Simulation summary

Compound	Case	Method	Remark	Reactive adsorption energy relative to the gas-phase molecule (negative = exothermic) [eV]
MoCl5 adsorbed on hydroxylated wurtzite ZnO(0001), with 5.6 bridging OH per nm²	coverage 0.92 per nm², reacted: split into MoCl4 (on O and Zn) and Cl (on Zn), 1 Mo-Cl bond opened	rev-vdW-DF2//r2SCAN+rVV10	not checked against measurements; the slab has an unscreened polarization field; other products may be lower	-4.77
EtSH adsorbed on bare monoclinic ZrO2(001)	coverage 0.93 per nm², reacted: split into C2H5S (on Zr) and H (on O), 1 S-H bond opened	ωB97M-V//r2SCAN+rVV10	not checked against measurements; the surface is metastable, as it has a lower form; other products may be lower	-2.06
acetic acid adsorbed on bare α-Al2O3(1-102)	coverage 0.82 per nm², reacted: split into C2H3O2 (on Al) and H (on O), 1 O-H bond opened	rev-vdW-DF2//r2SCAN+rVV10	other products may be lower	-2.83
OH adsorbed on AlN(0001), with OH on three in four of the top Al atoms and H2O on the rest	coverage 1.00 per nm², reacted: OH2 (with H from the surface, unbound)	HSE06-D3//r2SCAN+rVV10	not checked against measurements; the slab has an unscreened polarization field; the surface is metastable, as it has a lower form	-0.65
N2O on Cl-terminated Si0.5Ge0.5(100)-(2×1), with one Cl per dimer atom	coverage 0.82 per nm², reacted: split into N2 (unbound) and O (on Si), 1 N-O bond opened	rev-vdW-DF2//r2SCAN+rVV10	not checked against measurements; one random arrangement of the alloy; other products may be lower	-3.88
amorphous Ta2O5 bearing 4.7 OH per nm², with adsorbed SiH2Cl2	coverage 0.79 per nm², reacted: split into SiH2Cl (on O) and Cl (on Ta), 1 Si-Cl bond opened	r2SCAN+rVV10	not checked against measurements; one small patch, and a learned potential made the glass; the surface is metastable, as it has a lower form; other products may be lower	-1.83
tantalum(V) dimethylamide adsorbed on the bare (110) surface of Ta	coverage 0.81 per nm², reacted: split into TaC8H24N4 (on Ta), C2H4N (on Ta) and 2 × H (on Ta), 1 Ta-N and 2 C-H bonds opened	rev-vdW-DF2	the same calculation in r2SCAN+rVV10 missed its lab check; other products may be lower	-5.31
HBr on the clean SrO-terminated tetragonal SrTiO3(001) surface	coverage 0.83 per nm², reacted: split into Br (on Sr) and H (on O), 1 Br-H bond opened	HSE06-D3//r2SCAN+rVV10	not checked against measurements; the real surface's reconstruction is left out; other products may be lower	-3.05